## CsSnIO6 (P312, trigonal)
r²SCAN+rVV10 results
average volume per atom: 18.1 Å³ per atom

## Tl2NiMnO6 (R3)
r²SCAN+U results
max. atomic moment: 2.77 Bohr magnetons
saturation magnetization: 0.52 T
energy of the lowest non-ferromagnetic order relative to the ferromagnetic state: 16 meV per magnetic atom